{"formula": "TaAsP", "sg": "C2/m, #12", "case": "(010) surface plane, film 6.7 angstroms in thickness", "xc": "DFT (r2SCAN)", "density of states within about 0.2 eV of the Fermi level [states/eV per atom]": 0.345}